Formula & Case & Method & Remark & Result \\
\hline
free-standing α-Al2O3(11-20) slab (corundum, R-3c) with 6 cation layers & indexed on a 4.8 × 4.8 × 13.0 Å cell, with 5 H2O taken up on each face per 36 Å² cell & r2SCAN+rVV10 & not checked against measurements & layer-averaged cation Bader charge (cation layer 1 from the surface, mean of top and bottom) 2.52 e; layer-averaged cation Bader charge (cation layer 2 from the surface, mean of top and bottom) 2.52 e; layer-averaged cation Bader charge (cation layer 3 from the surface, mean of top and bottom) 2.52 e \\
TiN (100), bare & reaction AlMe3 → C3H8Al* + H* (by C-H scission, with the H going to the surface's N; AlMe3 = trimethylaluminium), 1.16 nm² cell & rev-vdW-DF2//r2SCAN+rVV10 & not checked against measurements; the product is barely a minimum & reaction energy from the separated reactants to the adsorbed products -0.34 eV \\
SiF3-OH(aq) hydrolysis via Si–O scission & 3 further explicit waters, in pure water, associative path & DLPNO-CCSD(T)/CBS//B3LYP-D4 plus ωB97M-V/SMD solvation & this method missed its lab check & relative Gibbs energy of the pre-reactive complex (25 °C, separated reactants as zero) 14.3 kJ mol⁻¹; activation free energy from the separated reactants to the first transition state (Si–O bond formation) at 25 °C 16.7 kJ mol⁻¹; Gibbs free energy at 25 °C of adduct intermediate Int1 referenced to the infinitely separated reactants 14.6 kJ mol⁻¹; ΔG(separated reactants → adduct Int2) at 25 °C 20.2 kJ mol⁻¹; G(TS3, H transfer) − G(isolated reactants) at 25 °C 20.0 kJ mol⁻¹; free energy of adduct intermediate IM3 with respect to the isolated reactants at 25 °C 17.0 kJ mol⁻¹ \\
H–Si(111) (one Si–H bond per top-layer atom) & surface Si atom (bonded to 3 Si, and to Si of the adsorbate; 0.1 Å above the adsorbate-free surface's top heavy atom) beside the adsorbed product of the step Si-H* + SiMe3(NMe2) → Si-SiMe3* + HNMe2, coverage 0.87 per nm² & PBEsol ΔSCF on r2SCAN+rVV10 geometries & its lab check passed, but had no case like this; the product may have lower forms & Si 2p3/2 core-electron binding energy (CEBE) from the adsorbate-free substrate's vacuum level on a scale anchored to one measured line 104.05 eV; Si 2p3/2 chemical shift referenced to the substrate's own Si 2p3/2 line -0.08 eV \\
reaction Pt(CH3)2(CO)2(g) + SiH3CH3(g) → PtSi(s) + 2 CO(g) + 3/2 H2(g) + 3 CH3(g) & - & rev-vdW-DF2 & this method missed its lab check, putting depositions too far uphill & E_elec(products) − E_elec(reactants) 4.85 eV; Gibbs reaction energy at 200 °C, all gases at 1 bar each 1.53 eV; Gibbs reaction energy at 300 °C, all gases at 1 bar each 0.94 eV; Gibbs reaction energy at 400 °C, all gases at 1 bar each 0.35 eV \\
amorphous SiO2 with 4.1 Si-CH3 per nm² & C atom (in a molecule with no bond to the surface; bonded to 2 O and C) of intact adsorbed CF3COOH, coverage 0.69 per nm² & r2SCAN ΔSCF on r2SCAN+rVV10 geometries & not checked against measurements; one small patch, and a learned potential made the glass & initial-state C 1s binding energy shift with respect to C bound to 2 O and another C in gaseous CF3COOH -0.59 eV \\
ZnO (wurtzite), Li content 4.17% and Y content 4.17% of cation sites & stress-free, one quasi-random Zn44Li2Y2O48 cell & r²SCAN & not checked against measurements & ε_11^S (static, ⊥ c) 8.81; ε_∥(0) for E ∥ c at fixed strain 10.21 \\
gaseous triazole & name: 1,2,4-triazole & binary-encounter-Bethe (BEB) theory on Hartree-Fock orbitals with an ωB97M-V threshold & not checked against measurements & Maxwellian EII rate coefficient at kT_e = 2 eV 1.5e-16 m³/s; Maxwellian EII rate coefficient at kT_e = 3 eV 1.4e-15 m³/s; Maxwellian EII rate coefficient at kT_e = 5 eV 9.4e-15 m³/s; Maxwellian EII rate coefficient at kT_e = 10 eV 5.3e-14 m³/s \\